Simulation summary

In2GaBSb4 in Pmm2, No. 25, neutral gallium antisite on the indium site, 32-atom supercell, referenced to the pure elements by DFT-LDA (remark: doubtful: it includes the strain energy of another functional's geometry) → formation energy -0.06 eV
BaNi2Ga2 in Cmcm, No. 63, neutral interstitial boron, 30-atom supercell, referenced to the pure elements by HSE (remark: doubtful: it includes the strain energy of another functional's geometry) → formation energy 0.37 eV
Ba3Fe2BiO9 in P-3m1, neutral Fe vacancy, 30-atom cell, from the pure elements by HSE (remark: doubtful: it includes the strain energy of another functional's geometry) → formation energy 7.75 eV
HfSn2Pt2S10 in P3m1, No. 156, neutral sulfur-site vacancy (site 10 of 10), 45-atom supercell, referenced to the pure elements by PET-OMat-S (machine-learned potential) (remark: doubtful: it includes the strain energy of another functional's geometry) → formation energy 3.35 eV
ordered In0.4Al0.6P in Cm, No. 8, neutral phosphorus-site vacancy (site 3 of 5), 30-atom supercell, referenced to the pure elements by PBEsol+D3 (remark: doubtful: it includes the strain energy of another functional's geometry) → formation energy 2.71 eV
ordered Ga1.5Al0.5NP in Amm2, No. 38, neutral phosphorus antisite on the aluminum site, 32-atom supercell, referenced to the pure elements by GGA-PBEsol → formation energy 2.41 eV
YCuAl2 in C2/m, No. 12, neutral copper-site vacancy (site 1 of 2), 36-atom supercell, referenced to the pure elements by AM05 (remark: doubtful: it includes the strain energy of another functional's geometry) → formation energy 1.94 eV
Nb15In in Pm-3m, No. 221, neutral niobium-site vacancy (site 2 of 4), 32-atom supercell, Nb-rich conditions by HSE (remark: doubtful: it includes the strain energy of another functional's geometry) → formation energy 2.73 eV
ZnInF5 in C2/c, No. 15, neutral fluorine-site vacancy (site 3 of 3), 28-atom supercell, referenced to the pure elements by r²SCAN → formation energy 4.85 eV
ordered GaSe0.5S0.5 in Cm, No. 8, neutral gallium antisite on the selenium site (site 2 of 3), 36-atom supercell, referenced to the pure elements by optB88-vdW (remark: doubtful: it includes the strain energy of another functional's geometry) → formation energy 2.92 eV
Cd2HgZn3Se6 in P3m1, No. 156, neutral zinc self-interstitial, 36-atom supercell, referenced to the pure elements by GGA-PBEsol → formation energy 1.79 eV
NbW3Mo2C3 in P3m1, No. 156, neutral tungsten-site vacancy (site 3 of 3), 36-atom supercell, referenced to the pure elements by HSE (remark: doubtful: it includes the strain energy of another functional's geometry) → formation energy 2.52 eV
ZrFeGa5 in P4/mmm, No. 123, neutral gallium-site vacancy (12-fold site), 28-atom supercell, referenced to the pure elements by r²SCAN → formation energy 0.85 eV
ordered Sn0.0625Si0.4375Ge0.5 in P-42m, No. 111, neutral germanium antisite on the silicon site (site 4 of 4), 32-atom supercell, referenced to the pure elements by GGA-PBEsol → formation energy -0.03 eV
TiPt2S2Se4 in P-3m1, neutral Pt-on-Ti antisite, 36-atom cell, from the pure elements by rVV10 → formation energy 3.31 eV
ordered Mg0.25Zn0.75S0.5Te0.5 in P3m1, No. 156, neutral tellurium-site vacancy (site 2 of 4), 48-atom supercell, referenced to the pure elements by r²SCAN → formation energy 2.65 eV
MgSn3Zn2O6 in Pmm2, No. 25, neutral tin-site vacancy (site 1 of 2), 24-atom supercell, referenced to the pure elements by r2SCAN+rVV10 (remark: doubtful: it includes the strain energy of another functional's geometry) → formation energy 2.49 eV
PdSeO3, neutral palladium-site vacancy in a sheet, 40-atom supercell, referenced to the pure elements by MS-PBEl (remark: doubtful: it includes the strain energy of another functional's geometry) → formation energy 1.90 eV
ordered Sn0.5Ge0.5Si2N4 in I-4, No. 82, neutral silicon self-interstitial, 56-atom supercell, referenced to the pure elements by r²SCAN (remark: doubtful: the cell isn't fully relaxed) → formation energy 5.79 eV
CsAgC2 in P42/mmc, No. 131, neutral interstitial oxygen, 32-atom supercell, referenced to the pure elements by HSE → formation energy -1.66 eV
Pd2Te3 in R-3, No. 148, neutral interstitial nitrogen, 40-atom supercell, Pd-rich conditions by PET-MAD-S 1.6 (machine-learned potential) → formation energy 2.80 eV
YRhAu2 in P4/mmm, No. 123, neutral yttrium-site vacancy, 32-atom supercell, referenced to the pure elements by r²SCAN → formation energy 4.02 eV
Ta5W4Pd in P4/mmm, No. 123, neutral tantalum antisite on the tungsten site (8-fold site), 40-atom supercell, referenced to the pure elements by MS-B86bl (remark: doubtful: it includes the strain energy of another functional's geometry) → formation energy 0.10 eV
Ga5Al2As7 in I-4m2, neutral As vacancy (site 1 of 4), 28-atom cell, from the pure elements by r²SCAN (remark: doubtful: it includes the strain energy of another functional's geometry) → formation energy 3.32 eV
SrAgBiSe3 in P21/m, neutral Se vacancy (next to 1 Ag, 2 Bi and 3 Sr), 24-atom cell, from the pure elements by HSE (remark: doubtful: it includes the strain energy of another functional's geometry) → formation energy 1.98 eV
ordered TaWS1.5Se2.5 in P3m1, No. 156, neutral selenium antisite on the sulfur site (site 2 of 3), 36-atom supercell, referenced to the pure elements by rVV10 → formation energy 0.55 eV
Cs2WClBr5 in I4mm, neutral W interstitial, 36-atom cell, from the pure elements by GGA-PBEsol → formation energy 3.22 eV
NaAg3HfS4 in P-43m, No. 215, neutral silver-site vacancy, 36-atom supercell, referenced to the pure elements by DFT-LDA (remark: doubtful: it includes the strain energy of another functional's geometry) → formation energy 1.30 eV
Ga3PAs2 in P3m1, neutral As vacancy (site 1 of 4), 36-atom cell, from the pure elements by MS1 (remark: doubtful: it includes the strain energy of another functional's geometry) → formation energy 3.43 eV
K3Ta2FeO9 in P-3m1, No. 164, neutral iron antisite on the tantalum site, 30-atom supercell, referenced to the pure elements by r2SCAN+rVV10 → formation energy 8.36 eV
InGaAlSb3 in Pm, No. 6, neutral indium-site vacancy (site 2 of 2), 48-atom supercell, referenced to the pure elements by SevenNet-l3i5+D3(BJ) (machine-learned potential) → formation energy 0.61 eV
BaMg4Ge3 in P4/mmm, No. 123, neutral germanium self-interstitial, 32-atom supercell, referenced to the pure elements by optB88-vdW (remark: doubtful: it includes the strain energy of another functional's geometry) → formation energy 1.24 eV